Crystal & Symmetry & System & Method & Result \\
\hline
FeOCl & Pmmn, No. 59 & - & r2SCAN+U+rVV10 & E$_{exfol}$ 14.7 meV Å⁻²; energy per atom required to isolate a layer from the bulk 30 meV per atom; monolayer ionization energy 7.81 eV; 1L electron affinity 5.62 eV \\
Sc$_{6}$Al$_{2}$O (110) surface & Fm$\bar{3}$m, No. 225 & outermost layer 3 Sc (out of 4 Sc), subsurface Sc$_{2}$Al$_{2}$O & r2SCAN meta-GGA & work function φ 3.0 eV \\